Computed values

r2SCAN-D4/SMD//B3LYP-D4 with no outer waters and a literature proton hydration energy run on aqueous equilibrium [CdCl3(H2O)3]⁻ ⇌ [CdCl3(OH)]²⁻ + 2 H2O + H⁺ (remark: the same calculation in ωB97M-V/SMD missed its lab check; the method's mean absolute error on like measurements is 4.0 log units) finished: pKa at 25 °C = 11.1